Simulation summary

the gas-phase dissociative ionization e⁻ + LaCl2(SMe) → LaCl2⁺ + SMe + 2 e⁻ was studied in r2SCAN-D4//ωB97X-D3(BJ) (remark: not checked against measurements), where its minimum energy thermochemically required for the reaction at 0 K equals 9.55 eV. Within r2SCAN+rVV10, the reaction O-H* + MoCl5 → O-MoCl4* + HCl at a full inhibitor layer of methanesulfonic acid (bound by MeSO3H + OH* → CH3SO3* + H2O; 3.4 per nm²), less one molecule per cell, on amorphous SiO2 with 4.1 OH per nm² (1.45 nm² cell) (remark: not checked against measurements; an unconfirmed saddle; one patch of a glass that a learned potential made; the slab has a lower form) is found to have a transition-state energy referenced to the reactants at infinite separation of 0.87 eV, an activation energy from the adsorbed state of 1.83 eV and a ΔE_TS = E_TS(with inhibitor) − E_TS(without inhibitor), best site on each surface of 1.28 eV.